{"compound": "Ti2V2C3N", "space_group": "R-3m, rhombohedral", "method": "r²SCAN+SOC", "formation energy [eV atom⁻¹]": -1.1}
{"compound": "HfZrTiTe6", "space_group": "Cm, monoclinic", "method": "HSE06+D3(BJ)", "computed bandgap [eV]": 0.0}